{"formula": "tetragonal PdPtSi", "sg": "P4/nmm", "xc": "PBEsol+DMFT", "long-time d-shell moment in the paramagnet (maximum over sites) [μ_B]": 0.018, "maximum instantaneous local moment of a d shell [μ_B]": 0.729, "quasiparticle mass enhancement factor m*/mb": 1.012}
{"formula": "tetragonal Cu2MnCl4", "sg": "I-4", "xc": "PBEsol+DMFT", "long-time d-shell moment in the paramagnet (maximum over sites) [μ_B]": 4.864, "maximum instantaneous local moment of a d shell [μ_B]": 4.877}
{"formula": "V5Ru4Co", "sg": "P4/mmm", "case": "-1.5% biaxial strain in the (001) plane", "xc": "PBEsol+DMFT", "long-time d-shell moment in the paramagnet (maximum over sites) [μ_B]": 0.958, "maximum instantaneous local moment of a d shell [μ_B]": 1.928}
{"formula": "tetragonal Mn4Co3Ni", "sg": "I4/mmm", "xc": "PBEsol+DMFT", "long-time d-shell moment in the paramagnet (maximum over sites) [μ_B]": 3.265, "maximum instantaneous local moment of a d shell [μ_B]": 3.485}
{"formula": "tetragonal Mn2IrCo2PdGa2", "sg": "P-4m2", "case": "ε_biax = +1.2% in the (001) plane", "xc": "PBEsol+DMFT", "long-time d-shell moment in the paramagnet (maximum over sites) [μ_B]": 3.684, "maximum instantaneous local moment of a d shell [μ_B]": 3.823}
{"formula": "rhombohedral Y2ScNi9", "sg": "R-3m", "case": "under 4.5 GPa", "xc": "PBEsol+DMFT", "long-time d-shell moment in the paramagnet (maximum over sites) [μ_B]": 0.123, "maximum instantaneous local moment of a d shell [μ_B]": 1.014, "quasiparticle mass enhancement factor m*/mb": 1.511}
{"formula": "orthorhombic MnFe", "sg": "Pmma", "xc": "PBEsol+DMFT", "long-time d-shell moment in the paramagnet (maximum over sites) [μ_B]": 0.314, "maximum instantaneous local moment of a d shell [μ_B]": 2.053, "quasiparticle mass enhancement factor m*/mb": 1.483}
{"formula": "Co3Ni", "sg": "P-6m2", "case": "+1% biaxial strain in the (0001) plane", "xc": "PBEsol+DMFT", "long-time d-shell moment in the paramagnet (maximum over sites) [μ_B]": 0.797, "maximum instantaneous local moment of a d shell [μ_B]": 1.621, "quasiparticle mass enhancement factor m*/mb": 2.160}
{"formula": "1T-titanium ditelluride", "sg": "P-3m1", "xc": "PBEsol+DMFT", "long-time d-shell moment in the paramagnet (maximum over sites) [μ_B]": 0.131, "maximum instantaneous local moment of a d shell [μ_B]": 1.546, "quasiparticle mass enhancement factor m*/mb": 1.149}
{"formula": "B2 TiAl", "sg": "Pm-3m", "xc": "PBEsol+DMFT", "long-time d-shell moment in the paramagnet (maximum over sites) [μ_B]": 0.291, "maximum instantaneous local moment of a d shell [μ_B]": 1.661, "quasiparticle mass enhancement factor m*/mb": 1.251}
{"formula": "AgBa2Fe2N3", "sg": "Cc", "xc": "PBEsol+DMFT", "long-time d-shell moment in the paramagnet (maximum over sites) [μ_B]": 3.212, "maximum instantaneous local moment of a d shell [μ_B]": 3.369}
{"formula": "orthorhombic Ti2V2CN3", "sg": "Cmmm", "xc": "PBEsol+DMFT", "long-time d-shell moment in the paramagnet (maximum over sites) [μ_B]": 0.391, "maximum instantaneous local moment of a d shell [μ_B]": 1.802, "quasiparticle mass enhancement factor m*/mb": 1.459}